First-principles data

formula  system  theory  remark  result
aqueous cleavage of the B-N bond of B(OH)2-NHBH2 (a cluster model of boron nitride) by acid hydrolysis with H3O⁺  associative pathway, 3 additional explicit waters, etchant concentration 1 mol/L  DLPNO-CCSD(T)/CBS//B3LYP-D4 plus ωB97M-V/SMD solvation  this method missed its lab check; the change with temperature is unreliable; probably too high, as the hydronium must stay beside the bond  log10 of the Eyring rate per bond in s⁻¹ (80 °C, 1 mol/L of etchant) -4.5; log10 of the Eyring rate per bond in s⁻¹ (160 °C, 1 mol/L of etchant) -3.1
amorphous SiO2 with one OH group per six Si atoms (Si36O75H6 model)  reaction Si-OH + HCl → Si-Cl + H2O of one molecule with one Si-OH bond, for cleavage of one typical Si–O bond of length 1.62 Å, Si center bound to 4 O, departing O bound to 1 H and 1 Si, Si–O–H angle 114°  PBE0-D3(BJ) on r2SCAN+rVV10 geometries  the glass is a bond-switching model  calculated gap of the cell at Γ (before the molecule comes) 8.18 eV; calculated gap of the cell at Γ (with the molecule beside it, before it reacts) 7.85 eV; calculated gap of the cell at Γ (in the product) 8.30 eV
adsorbed H2O on tetragonal MoSi2(112) (Si termination, 7.3 O/nm² preadsorbed)  slab cell with a surface area of 1.24 nm²  RPBE//rev-vdW-DF2  the same calculation in rev-vdW-DF2 missed its lab check on clean surfaces; the surface itself rearranges; the layer rearranges into a lower form than its reference; the layer has a lower arrangement that the search missed; may include a further rebuilding of the surface  adsorption energy (negative if bound) -0.32 eV; change in adsorption energy from the clean surface (positive if weaker) -0.19 eV
amorphous SiO2 with a surface Si-CH3 density of 4.1 nm⁻²  C atom (in a molecule with no bond to the surface; bonded to H, C and N; 0.6 Å below the adsorbate-free surface's top heavy atom) of intact adsorbed imidazole, coverage 0.69 × 10¹⁴ cm⁻²  r2SCAN ΔSCF on r2SCAN+rVV10 geometries  not checked against measurements; one small patch, and a learned potential made the glass  core-level C 1s binding-energy shift (relative to C bonded to H, C and N in gaseous imidazole, 1.37 and 1.37 Å from its heavy neighbours) -1.28 eV; initial-state part of the C 1s shift (relative to C bonded to H, C and N in gaseous imidazole, 1.37 and 1.37 Å from its heavy neighbours) -0.33 eV; final-state (screening) part of the C 1s shift (relative to C bonded to H, C and N in gaseous imidazole, 1.37 and 1.37 Å from its heavy neighbours) -0.95 eV
InGaZnO4 quenched into the amorphous state at 3 K ps⁻¹  O atom (neighbours Ga at 1.84 Å (which has 4 O), Ga at 1.87 Å (4 O), Zn at 1.97 Å (4 O)), defect-free, melt-quenched sample 4  r2SCAN meta-GGA  not checked against measurements; a learned potential made the glass  initial-state O 1s binding-energy shift (relative to its element's mean in the defect-free film) 0.45 eV
amorphous Al2O3 bearing 7.2 OH per nm², with adsorbed AlCl3  molecular adsorbate, areal density 0.90 nm⁻²  RPBE-D3//r2SCAN+rVV10  not checked against measurements; one small patch, and a learned potential made the glass; the surface is metastable, as it has a lower form; a bond of the surface opens  adsorption energy (against half a free Al2Cl6 molecule) -1.75 eV
wurtzite-structure AlN with 6.25% cation-site occupancy by hafnium and 2.08% charge-compensating metal-site vacancies  (0001) film, equibiaxial strain -2%, one SQS realization (Al44Hf3N48), single polarization domain  DFT-LDA  not checked against measurements  elastic constant C11 389 GPa; elastic constant C12 169 GPa; elastic constant C13 119 GPa; elastic constant C33 371 GPa; elastic constant C44 94 GPa
missing O atom near the interface of amorphous HfO2 with amorphous InGaZn4O7  d = 1.0 Å from interface 1 into a-HfO2, first shell 2 Hf / 1 Zn  HSE06 hybrid DFT  one site in one model; one charge is only metastable; the defect moves or rebonds away from this site; not converged with the cell's size; a charge may be bound only by the small cell; a lower structure may be missing; this method missed its lab check; includes rebonding  vertical level above valence band of amorphous InGaZn4O7 (charge +1 to +2) 1.32 eV; mass-weighted displacement ΔQ between the charge states (+2/+1) 21.7 amu^½ Å
gaseous Ag(PH3)  name: (phosphine)silver  ωB97M-V//ωB97X-D3(BJ)  not checked against measurements  vertical ionization energy 5.70 eV; adiabatic ionization energy 5.66 eV; vertical electron affinity 0.43 eV; adiabatic electron affinity (the anion is in loosely held pieces) 1.06 eV; anion vertical detachment energy (the anion is in loosely held pieces) 1.19 eV
aqueous oxidation of the Si-H bond of Si(NH2)3-H (a cluster model of hydrogen-rich nitride or polysilazane) by H2O2  reactants plus 3 explicit H2O, etchant conc. 1 M, multistep oxidative route  ωB97M-V/SMD//B3LYP-D4  this method missed its lab check; in ωB97M-V/SMD it lies below a neighboring minimum, so is no barrier from that side  Gibbs energy of the fourth transition state relative to the separated reactants (2 H transfers, 25 °C) 46.5 kJ/mol
cleavage of the SiH2-Si backbond by HF2⁻ in water on an edge of the H-capped Si10 cage model of Si(100)  associative pathway, 3 additional explicit waters, etchant concentration 1 mol/L  ωB97M-V/C-PCM//B3LYP-D4  this method missed its lab check  Gibbs energy of the reactant complex relative to the separated reactants (25 °C) 35.0 kJ/mol; Gibbs energy of the first transition state relative to the separated reactants (Si-F forms and 2 H transfers, 25 °C) 74.1 kJ/mol; Gibbs energy of the first intermediate relative to the separated reactants (adduct, 25 °C) 56.1 kJ/mol; Gibbs energy of the second intermediate relative to the separated reactants (with the bond broken and a new group on the center, 25 °C) 79.4 kJ/mol; Gibbs energy of the third transition state relative to the separated reactants (H transfer, 25 °C) 83.1 kJ/mol; Gibbs energy of the product complex relative to the separated reactants (25 °C) -44.1 kJ/mol
the gas-phase dissociation Hf(EtCp)(NMe2)2⁺ (rearranged) → Hf(NMe2)2 + EtCp⁺  -  ωB97M-V//ωB97X-D3(BJ)  not checked against measurements; a ground state's spin is unsure  dissociation energy at 0 K 7.23 eV
clean Mo(110)  ordered monolayer of the phosphonic acid C8H19O3P (R-PO(OH)2 → RPO3H* + ½ H2, R = octyl), 3.58 × 10¹⁴ molecules/cm², 1 per cell  rev-vdW-DF2  this kind of calculation missed its lab check  monolayer thickness (from the uncoated surface's top atom to the molecules', not counting H) 10.2 Å
reaction of the F⁻ anion with GeH2(SiH3)–OH (model compound for SiGe) that cleaves the Ge–O linkage in water  associative pathway, 3 additional explicit waters, etchant concentration 1 mol/L  LC-ωPBE-D3(BJ)/SMD//B3LYP-D4  this method missed its lab check; rough, as its top isn't a saddle  Gibbs energy barrier at 25 °C (largest rise from the reactants or any minimum reached first) 86.9 kJ/mol; log10 of the Eyring rate per bond in s⁻¹ (25 °C, 1 mol/L of etchant) -2.4
CNH2* → NH2* + C* on C-precovered Rh(111) (4.0 C/nm²)  slab cell with a surface area of 1.01 nm²  rev-vdW-DF2  not checked against measurements  reaction energy (each species adsorbed separately) 0.93 eV
O–Rh pair (neutral atoms, isolated)  lowest-lying state found, central collision (b = 0), energy in the centre-of-mass frame  scalar-relativistic LDA  not checked against measurements  distance of closest approach (at 1000 eV) 0.4454 Å; distance of closest approach (at 3000 eV) 0.2905 Å